DFT results

Compound; System; Theory; Remark; log10 of the net rate per site in s⁻¹ at 150 °C, ignoring competing reactions; log10 of the net rate per site in s⁻¹ at 250 °C, ignoring competing reactions; log10 of the net rate per site in s⁻¹ at 350 °C, ignoring competing reactions
a-HfO2 (6.7 OH/nm²); "reaction [C4H9S]* + Hf(NO3)4 → NO3* + [C4H9S]Hf(NO3)3 at a full inhibitor layer of butanethiol (bound by BuSH + OH* → C4H9S* + H2O; 3.3 per nm²), less one molecule per cell,, 1.19 nm² cell, gas at 10 Pa"; transition-state theory on HSE06-D3(BJ)//r²SCAN+rVV10; "not checked against measurements; no saddle was found; one patch of a glass that a learned potential made; the products lie above the transition state; with estimated vibrations"; -10.6; -5.1; -3.3